Computed values

beta-Ga₂O₃ [C2/m], complex formed by Ga-site In and Ga-site Li, q = -2, 6-fold coordinated Ga site, host Ga–O bond lengths 1.94–2.07 Å by r2SCAN => Bader charge of Ga (one atom 2.7 Å from the defect's centre) 2.00 e, Bader charge of O (one atom 3.2 Å from the defect's centre) -1.29 e, Bader charge of O (one atom 3.3 Å from the defect's centre) -1.31 e, Bader charge of O (mean over 2 atoms 3.4 Å from the defect's centre) -1.30 e, Bader charge of Ga (one atom 3.9 Å from the defect's centre) 1.99 e, Bader charge of Ga (one atom 4.1 Å from the defect's centre) 2.00 e
GaN, Ru in an interstitial position, charge 0, atom: Ga with 3 N at 1.89 to 2.16 Å and 1 Ru at 2.25 Å, 2.2 Å from the defect by r2SCAN (remark: the ground state's spin is unsure) => Bader charge of Ga (ground state) 1.34 e, change in the Bader charge of Ga (from the perfect crystal) -0.27 e